| compound | space group | system | functional | remark | result |
|---|---|---|---|---|---|
| tetragonal SnSr<sub>2</sub>O<sub>4</sub> | P4<sub>2</sub>/ncm | Re substitutional on Sn, substitution level 1/4 | DFT (PBEsol) | doubtful: two programs disagree under PBEsol | maximum site-projected spin moment 1.559 μB |
| TeI4 | P-1 | Sb substituting for Te, 1 in 6 | BEEF-vdW | doubtful: it includes the strain energy of another functional's geometry | substitutional energy -0.2 eV |